Computed values

Sr2ZrSnO6 (P21/c) by r2SCAN => formation energy per atom -3.10 eV atom⁻¹